DFT results

trigonal AlGa₂NAs₂ (space group No. 156), carbon-on-nitrogen substitution (next to 1 Al), 25% C doping by HSE -> density of states within about 0.4 eV of the Fermi level 0.123 states/eV per atom
Ni7Cu5 (space group Pmm2) by HSE -> density of states within about 0.4 eV of the Fermi level 0.318 states/eV per atom, spin polarisation near the Fermi level -26.09 %, largest spin moment on one atom 0.884 μB
hexagonal Ca-Pt-Al compound CaPt₄Al₆ (space group No. 187), neutral aluminum-on-calcium antisite defect, cell size N_atoms = 66 by HSE -> density of states within about 0.4 eV of the Fermi level 0.302 states/eV per atom
trigonal magnesium iridium gallium germanide (Mg₃IrGa₃Ge₂) (space group No. 157), aluminum-on-germanium substitution, substituted fraction x = 1/6 by r²SCAN -> density of states within about 0.4 eV of the Fermi level 0.310 states/eV per atom
tetragonal Ta-Mo compound TaMo₂ (space group No. 139) by MVS -> density of states within about 0.4 eV of the Fermi level 0.444 states/eV per atom
tetragonal Hf-Pd-Cu compound Hf₂PdCu₂ (space group No. 127), silver-on-palladium substitution, substituted fraction x = 1/6 by HSE -> density of states within about 0.4 eV of the Fermi level 0.597 states/eV per atom
hexagonal zirconium iridium boride (ZrIr₃B₄) (space group No. 176), hafnium-on-zirconium substitution, 16.7% Hf doping by GGA-PBEsol -> density of states within about 0.4 eV of the Fermi level 0.279 states/eV per atom
hexagonal Ni-Ru compound NiRu₇ (space group No. 187) by GGA-PBEsol -> density of states within about 0.4 eV of the Fermi level 1.039 states/eV per atom, energy of mixing from Ru and Ni in the P63/mmc structure 61.85 meV/atom
trigonal Ta-Mo compound Ta₅Mo₄ (space group No. 164), tungsten-on-molybdenum substitution (next to 8 Ta), substituted fraction x = 1/16 by GGA-PBEsol -> density of states within about 0.4 eV of the Fermi level 0.787 states/eV per atom
Ca2Cu3Zn (space group Fmmm), La substituting for Ca (next to 10 Cu and 2 Zn), 1 in 12 by GGA-PBEsol -> density of states within about 0.4 eV of the Fermi level 0.510 states/eV per atom
In6GaSb7 (space group C2/m) by HISS -> density of states within about 0.4 eV of the Fermi level 0.496 states/eV per atom
trigonal ZrHf₂SeTe₅ (space group No. 156), tantalum-on-hafnium substitution (next to 6 Te), substituted fraction x = 1/8 by r2SCAN+D3(BJ) -> density of states within about 0.4 eV of the Fermi level 0.254 states/eV per atom
tetragonal Ni-Al compound Ni₈Al (space group No. 139), neutral nitrogen interstitial defect, cell size N_atoms = 27 by r²SCAN -> density of states within about 0.4 eV of the Fermi level 0.955 states/eV per atom, spin polarisation near the Fermi level -58.21 %, net spin moment of the cell 11.85 μB, largest spin moment on one atom 0.627 μB
monoclinic barium iridium oxide (Ba₂Ir₃O₈) (space group No. 12), neutral oxygen-site vacancy (site 2 of 3), cell size N_atoms = 26 by HSE (remark: doubtful: the average over energy may be far from the value at the Fermi level itself, and can even change the other way) -> density of states within about 0.4 eV of the Fermi level 0.236 states/eV per atom
orthorhombic strontium copper oxide (SrCu₂O₃) (space group No. 65), gold-on-copper substitution, substituted fraction x = 1/12 by GGA-PBEsol -> density of states within about 0.4 eV of the Fermi level 0.297 states/eV per atom
rhombohedral scandium zirconium nitride (Sc₈ZrN₆) (space group No. 148), oxygen-on-nitrogen substitution, 16.7% O doping by GGA-PBEsol (remark: doubtful: the average over energy may be far from the value at the Fermi level itself, and can even change the other way) -> density of states within about 0.4 eV of the Fermi level 0.403 states/eV per atom